{"formula": "Ni2CuAl3", "sg": "P-3m1, #164", "xc": "DFT (LDA)", "N(E) within ~0.2 eV of EF [states/eV per atom]": 0.253}
{"formula": "Ti5SiMo2Ru4", "sg": "I4/mmm, #139", "xc": "DFT-r2SCAN", "atomic volume [Å³ per atom]": 14}
{"formula": "Al3BP3As", "sg": "Pmm2, #25", "xc": "DFT-PBEsol", "atomic volume [Å³ per atom]": 18}
{"formula": "TiTaWPt", "sg": "F-43m, #216", "xc": "PET-MAD-S 1.6 (machine-learned potential)", "wavenumber of the lowest-lying optical phonon at the Brillouin zone centre (negative if imaginary) [cm^-1]": 126.5}
{"formula": "Ca2MgY", "sg": "P4mm, #99", "xc": "DFT-PBEsol", "elastic stiffness constant C13 [GPa]": 22.10, "elastic stiffness constant C33 [GPa]": 31.85, "elastic stiffness constant C44 [GPa]": 20.06, "intraband plasma frequency ωp (isotropic average) [eV]": 2.554, "basal-plane Drude plasma energy ħω_p [eV]": 2.592, "free-carrier plasma energy in the c direction [eV]": 2.476}
{"formula": "LiTaPtHg", "sg": "F-43m, #216", "xc": "HSE12s", "theoretical smallest direct gap [eV]": 1.641, "Voigt–Reuss–Hill shear modulus [GPa]": 62.50, "Hill-averaged Young's modulus [GPa]": 167.5, "elastic stiffness constant C11 [GPa]": 212.6, "elastic stiffness constant C12 [GPa]": 155.2, "elastic stiffness constant C44 [GPa]": 104.5}
{"formula": "Ta2GaC", "sg": "R3m, #160", "xc": "DFT-r2SCAN", "intrinsic resistivity at 300 K [micro-ohm cm]": 16}
{"formula": "Ag2GeS3", "sg": "Cc, #9", "case": "ε_biax = -1% in the (010) plane", "xc": "PET-OMAD-S (machine-learned potential)", "remark": "without LO-TO splitting", "maximum zone-center phonon frequency (no LO-TO splitting) [cm^-1]": 404}
{"formula": "MgHgS2", "sg": "R-3m", "xc": "DFT-PBEsol", "formation enthalpy [eV atom⁻¹]": -0.8}
{"formula": "CsRb2InBr3Cl", "sg": "Pm, #6", "case": "ε_biax = +0.8% in the (001) plane", "xc": "DFT-HSE06", "theoretical smallest direct gap [eV]": 4.212}
{"formula": "Mg3InGaO6", "sg": "R3m", "xc": "r2SCAN+D3(BJ)-ATM", "remark": "doubtful", "direction-averaged hole mass mh (harmonic mean) [m0]": 2.215}
{"formula": "CdMg4S2Se3", "sg": "R3m, #160", "xc": "DFT-r2SCAN", "CBM effective mass [m0]": 0.24}